Calculated properties

Task: estimate the r2SCAN meta-GGA result for double perovskite NbLa2LiO6 (for T = 300 K).
Answer: phonon frequency below which 50% of the heat is carried for a grain size of 100 nm 57 cm-1 and phonon frequency below which 90% of the heat is carried for a grain size of 100 nm 327 cm-1

Task: estimate the r2SCAN meta-GGA result for W2GdRbO8 (C2/c) (for T = 300 K).
Answer: phonon frequency below which 50% of the heat is carried for a grain size of 100 nm 60 cm-1 and phonon frequency below which 90% of the heat is carried for a grain size of 100 nm 346 cm-1

Q: What does r2SCAN+rVV10 give for CdZnTeSe (R3m)?
A: The minimum Zn–Se interatomic distance is 2.44 angstrom, the minimum Zn–Te interatomic distance is 2.64 angstrom and the minimum Cd–Se interatomic distance is 2.65 angstrom.

Task: estimate the r2SCAN+rVV10 result for W7MoSe16 (P-6m2).
Answer: root-mean-square displacement of W along one axis at 298 K 0.066 angstrom, root-mean-square displacement of Mo along one axis at 298 K 0.066 angstrom and root-mean-square displacement of Se along one axis at 298 K 0.074 angstrom

Task: estimate the r2SCAN meta-GGA result for CrPt3O8 (P63mc).
Answer: Pt phonon band center 204 cm-1, Cr phonon band center 295 cm-1 and O phonon band center 502 cm-1

Task: estimate the r2SCAN with spin–orbit coupling result for hole transport in Ag3LaS3 (R-3).
Answer: maximum PF/τ at 300 K 21 ×10¹⁰ W/(m K² s), maximum PF/τ at 600 K 32 ×10¹⁰ W/(m K² s) and maximum PF/τ at 900 K 34 ×10¹⁰ W/(m K² s)

Q: What does r2SCAN with spin–orbit coupling give for free carriers (electrons) in ScAuSrSe3 (P21/m) (remark: The undoped crystal's own electrons and holes change the coefficient by 10 μV/K or more up to 10¹⁹ per cm³ at 300 K, up to 10²⁰ at 600 K and up to 10²⁰ at 900 K, and the second set's often at heavier doping and lower temperature too. Those values hang on the gap, and on giving electrons and holes the same relaxation time. r2SCAN usually makes a gap too narrow. HSE06 gives these bands a gap of 0.50 eV)?
A: The S (300 K, doping 1e+18 cm⁻³) is -28 μV/K, the S (300 K, doping 1e+19 cm⁻³) is -132 μV/K and the S (300 K, doping 1e+20 cm⁻³) is -84 μV/K.

Q: What does r2SCAN+rVV10 give for Ba3SeS2 (P-3m1) (for T = 600 K)?
A: The phonon frequency below which 50% of the heat is carried for a grain size of 100 nm is 56 cm-1 and the phonon frequency below which 90% of the heat is carried for a grain size of 100 nm is 97 cm-1.